DFT-r2SCAN predicts that LiRh3 in Imm2 has a volume of 13.2 Å³/atom.